Simulation summary

According to transition-state theory on r²SCAN+rVV10, the reaction [C5H7O2]* + HfCp2Cl2 → Cl* + [C5H7O2]Hf(C5H5)2Cl* (HfCp2Cl2 = dichlorobis(cyclopentadienyl)hafnium) at a full inhibitor layer of acetylacetone (enol) (bound by Hacac + OH* → C5H7O2* + H2O; 3.3 per nm²) on amorphous HfO2 with 6.7 OH/nm² (1.19 nm² cell, gas at 10 Pa) (remark: not checked against measurements; from a constrained structure, not a true saddle; one patch of a glass that a learned potential made; with estimated vibrations) has an Arrhenius E_a of the reaction from the adsorbed state at 250 °C of 2.13 eV, a log10 of the forward prefactor in s⁻¹ at 250 °C, with the adsorbed state as the initial state of 13.4, a log10(k/s⁻¹) from the adsorbed state at 250 °C of -7.2, a log10 of the reverse rate constant in s⁻¹ at 250 °C of -1.3 and a log10(r_fwd / s⁻¹) per site at 250 °C, reverse reaction neglected of -15.2.
According to transition-state theory on r²SCAN+rVV10, the reaction HfCp(NMe2)3 → C11H22HfN3* + H* (by C-H scission; HfCp(NMe2)3 = (cyclopentadienyl)tris(dimethylamido)hafnium) at a full inhibitor layer of benzotriazole (bound by benzotriazole → C6H4N3* + ½ H2; 4.7 per nm²), less one molecule per cell, on clean copper (111) surface (1.48 nm² cell, gas at 10 Pa) (remark: not checked against measurements; the inhibitors move aside, over an unknown barrier; with estimated vibrations) has an Arrhenius E_a of the reaction from the adsorbed state at 250 °C of 2.13 eV, a log10 of the forward prefactor in s⁻¹ at 250 °C, with the adsorbed state as the initial state of 12.7, a log10(k/s⁻¹) from the adsorbed state at 250 °C of -7.8 and a log10 of the reaction probability per impingement at T = 250 °C of -19.9.